DFT results

* single S adatom on unpassivated W-terminated WC(0001): RPBE (remark: the same calculation in r2SCAN+rVV10 missed its lab check on barriers) minimum activation energy for surface diffusion by hopping 0.768 eV
* single Ag adatom on θ-TaN(0001) where NH fills every position of the next N: RPBE (remark: the same calculation in r2SCAN+rVV10 missed its lab check on barriers; the search for paths was incomplete; an idealized termination) minimum activation energy for surface diffusion by hopping 0.001 eV
* isolated Ga adatom on the bare InAs(110) surface: HSE06//r2SCAN+rVV10 (remark: the same calculation in r2SCAN+rVV10 missed its lab check on barriers) minimum activation energy for surface diffusion by hopping 0.184 eV, adatom migration barrier for hopping in the second most favourable direction 0.430 eV
* isolated Nb adatom on the bare NiAl(110) surface: rev-vdW-DF2 (remark: the same calculation in r2SCAN+rVV10 missed its lab check on barriers) minimum activation energy for surface diffusion by hopping 0.700 eV, adatom migration barrier for hopping in the second most favourable direction 0.918 eV
* single gallium adatom supported on monolayer HfS$_{2}$ in the 1T phase: GGA-PBEsol (remark: the same calculation in r2SCAN+rVV10 missed its lab check on barriers) minimum activation energy for surface diffusion by hopping 0.170 eV
* Co self-adatom on Co(0001) in the presence of 0.25 ML O: RPBE (remark: not checked against measurements; the search for paths was incomplete; the added element's arrangement is assumed) minimum activation energy for surface diffusion by hopping 0.423 eV
* adsorbed Ti monomer on Ru(0001) stretched biaxially by 3%: GGA-PBEsol (remark: not checked against measurements) minimum activation energy for surface diffusion by hopping 0.370 eV
* a single Ta adatom on Nb(110): GGA-PBEsol (remark: the same calculation in r2SCAN+rVV10 missed its lab check on barriers) minimum activation energy for surface diffusion by hopping 0.409 eV
* Ir adatom on Pt(111): r2SCAN+rVV10 (remark: this method missed its lab check on barriers) minimum activation energy for surface diffusion by hopping 0.374 eV
* P adatom on Zn(0001): RPBE (remark: the same calculation in r2SCAN+rVV10 missed its lab check on barriers) minimum activation energy for surface diffusion by hopping 0.343 eV
* single Ti adatom on monolayer h-BN under 3% of biaxial tension: r2SCAN+rVV10 (remark: this method missed its lab check on barriers) minimum activation energy for surface diffusion by hopping 0.252 eV
* lone W adatom on biaxially stretched graphene (1.5% tensile strain): GGA-PBEsol (remark: the same calculation in r2SCAN+rVV10 missed its lab check on barriers; assumes that the spin changes freely along the path; functionals disagree on its spin) minimum activation energy for surface diffusion by hopping 0.397 eV